First-principles data

## Sc2P [P4/nmm]
HSE06 results
elastic tensor component C33: 248.7 GPa
elastic tensor component C44: 72.54 GPa
Poisson's ratio ν_H in the Hill approximation: 0.203
polycrystalline longitudinal sound velocity: 7.406 km/s
polycrystalline transverse sound velocity: 4.521 km/s
Debye temperature from elastic wave velocities: 562.7 K

## MgAgSr2 [P4/mmm, #123]
LDA results
remark: doubtful
average Fermi velocity: 4.005 10⁵ m/s

## wurtzite boron arsenide [P63mc, #186]
r2SCAN results
⟨ε_∞⟩: 9.144
n_∞ (orientational average): 3.024
expt.: BAs (zincblende, F-43m): refractive index = 3.29 (298 K)

## Pd2CoCuAs2 [P-4m2, #115]
TM results
total magnetic moment per atom: 0.12 μB/atom

## Ga2CuSc [R-3m, #166]
r2SCAN results
density of states N(E) averaged over approximately E_F ± 0.2 eV: 0.367 states/eV per atom
average Fermi velocity: 6.680 10⁵ m/s
ħω_p (directional average): 5.189 eV
Drude plasma frequency for light polarized in the basal plane: 5.333 eV
intraband plasma frequency ω_p (E ∥ c): 4.888 eV
ρ × λ (directional average): 12.84 10⁻¹⁶ Ω m²

## NiRuCaO6 [P312, #149], on the lattice of BaRuNiO6
PBEsol results
total magnetic moment per atom: 0.22 μB/atom

## Ti3Ir2NiAl3 [P-62m], +4.5% biaxial strain in the (0001) plane
LDA results
density of states N(E) averaged over approximately E_F ± 0.2 eV: 0.687 states/eV per atom
E(ε) − E(0): 55.16 meV/atom
⟨σ_∥⟩ (tension positive): 12.88 GPa

## Zr2Ti2N [P4/mmm, #123]
r2SCAN+SOC results
volume per atom: 16.4 Å³ per atom